First-principles data

Mg5Pt6Ge (space group Cmmm)
functional: DFT (r2SCAN)
N(E_F): 0.22 per eV per atom

La2MgZn16 (space group R3m)
functional: DFT (r2SCAN)
La 5d PDOS per atom integrated over occupied states: 3.4
occupied La 5d band centre relative to E_F: -2.02 eV
La 4f PDOS per atom integrated over occupied states: 0.2
occupied La 4f band centre relative to E_F: -1.51 eV
Zn 3d PDOS per atom integrated over occupied states: 10
occupied Zn 3d band centre relative to E_F: -7.62 eV

CaNbRu (space group P4/nmm)
functional: DFT (r2SCAN)
unscreened Drude plasma frequency ħω_p: 3.19 eV
lowest principal unscreened plasma frequency: 1.85 eV
lowest plasmon frequency: 12.47 eV
solar absorptance at zero transmittance: 50 %
daylight transmission at 10 nm thickness: 28 %
width of the hyperbolic frequency range: 0.00 eV

CsMg₂Hg₂As₃ (space group P-4m2, No. 115)
functional: r2SCAN+rVV10 shifted to the HSE06 gap
zero-frequency electronic refractive index: 3.32
high-frequency relative permittivity: 11.0
RI at 589 nm: 3.55
long-wavelength birefringence: 0.097
birefringence (λ = 589 nm): 0.224
direct optical absorption onset E_onset at 1 μm⁻¹: 0.93 eV

Y8Pt3PTe4 (space group R-3m)
functional: r2SCAN+rVV10
orbital-resolved DOS at E_F for Y 4d (eV⁻¹ per Y atom): 1.05
orbital-resolved DOS at E_F for Pt 5d (eV⁻¹ per Pt atom): 0.12
orbital-resolved DOS at E_F for P 3p (eV⁻¹ per P atom): 0.14
orbital-resolved DOS at E_F for Te 5s (eV⁻¹ per Te atom): 0.013
orbital-resolved DOS at E_F for Te 5p (eV⁻¹ per Te atom): 0.12

CsLi2P (space group Pmmn)
functional: hybrid DFT (HSE06)
calculated bandgap energy: 1.65 eV

Mg₃InGa₃ (space group C2/m, No. 12)
functional: DFT (r2SCAN)
d_NN(Ga–Ga): 2.65 Å
In–Ga nearest-neighbor distance: 2.69 Å
Mg–Ga nearest-neighbor distance: 2.71 Å

V2RhC (space group R3m)
functional: DFT (r2SCAN)
interband ε_2 at 3 eV: 18
interband ε_2 at 5 eV: 11

Mg₃MnCo₂ (space group Fd-3m, No. 227)
functional: DFT (r2SCAN)
average QTAIM atomic volume of Mg: 7.9 Å^3
average QTAIM atomic volume of Mn: 16.8 Å^3
average QTAIM atomic volume of Co: 27.5 Å^3

Cu₃(TeO₃)₂F₂ (space group C2/m, No. 12)
functional: r2SCAN+U+rVV10
⟨q_Bader⟩(Cu): 1.30 e
⟨q_Bader⟩(Te): 2.35 e
⟨q_Bader⟩(O): -1.17 e
⟨q_Bader⟩(F): -0.78 e

Bi2Cu2ScO4S2 (space group I4/mmm)
functional: r2SCAN+rVV10
DOS at E_F with SOC: 0.23 per eV per atom

CaTe2 (space group I4/mcm)
functional: r2SCAN+rVV10
valence-band separation E_v1 − E_v2: 1.21 eV